Calculations on chlorine at the coincidence-lattice interface of copper (111) with the nitrogen-terminated (111) face of TiN (most stable site, solute coverage 1 atom per 0.66 nm², 4:3 coincidence cell, 30° rotation, TiN strained -2.4% and -2.4%) with r²SCAN (remark: an idealized interface, with no sites tried inside the TiN) yield a minimum Cl-Cu distance from the solute of 2.28 angstrom, a minimum Cl-N distance from the solute of 2.71 angstrom, a QTAIM charge of the Cl solute of -0.58 e and a Voronoi polyhedral volume of the Cl solute atom of 12.1 Å^3.
Calculations on gaseous MoO2Cl(OH2) (name: aquachlorodioxomolybdenum) with ωB97M-V//ωB97X-D3(BJ) (remark: not checked against measurements) yield an IE_ad of 7.88 eV.
With r²SCAN, we obtain for an O atom (of a hydroxyl; neighbours In at 2.22 Å (which has 5 O), In at 2.23 Å (6 O), In at 2.41 Å (3 O); H at 0.972 Å; 0.97 Å from the defect) at interstitial H (charge -1; as a hydroxyl; nearest metals In at 2.5 Å, In at 2.7 Å, Zn at 2.8 Å, In at 2.8 Å and In at 3.1 Å) in reduced-density amorphous InGaZnO₄ (ρ = 5.24 g cm⁻³) (remark: such values missed their lab check; a learned potential made the glass; metals trap two of the electrons, and in HSE06 such forms are almost never as stable as charge +1; includes a lasting rearrangement of the glass) a nuclear quadrupole coupling constant C_Q of ¹⁷O of -6.17 MHz and an EFG asymmetry parameter η of 0.17.
Calculations on a Si atom (in ClSi; bonded to Cl, and to 3 W of the surface) of the adsorbed product of the step SiH2Cl2 → SiH2Cl* + Cl* on bare (110)-oriented tungsten surface (coverage 0.88 × 10¹⁴ cm⁻²) with RPBE ΔSCF on r²SCAN+rVV10 geometries (remark: its lab check passed, but had no case like this; the product may have lower forms) yield a Si 2p3/2 binding energy (referenced to the Fermi level, calibrated to one measured line) of 100.42 eV.
With rev-vdW-DF2, we obtain for C₂H₅-covered Al-terminated Al₃Ta(110) (surface cell area 1.4 nm²) (remark: the surface itself rearranges; at best metastable in rev-vdW-DF2; may be far too high, as forms that rebuild the surface were set aside) an electron work function at a surface coverage of 9.3 nm⁻² of 3.99 eV.
With B2GP-PLYP-D3(BJ)//ωB97X-D3(BJ), we obtain for the electron-induced heterolytic dissociation Mo(C₄H₆)(CO)₃ → Mo(C₄H₆)(CO)₂⁻ + CO⁺ in the gas phase (ligand: butadiene) (remark: not checked against measurements) a thermochemical threshold at 0 K of 14.58 eV.
Calculations on the gas-phase dissociative ionization e⁻ + GeMeCl → GeCl + CH3⁺ + 2 e⁻ with B2GP-PLYP-D3(BJ)//ωB97X-D3(BJ) (remark: not checked against measurements) yield a thermochemical threshold at 0 K of 12.44 eV.
With PBE0-D3(BJ)//ωB97X-D3(BJ), we obtain for gaseous Ru(CO)(PF3) (name: carbonyl(trifluorophosphine)ruthenium) (remark: not checked against measurements; a ground state's spin is unsure) a vertical ionization potential of 7.57 eV, an IE_ad of 7.28 eV, an electron affinity at the fixed neutral geometry of 1.11 eV and an adiabatic electron affinity Eea of 1.64 eV.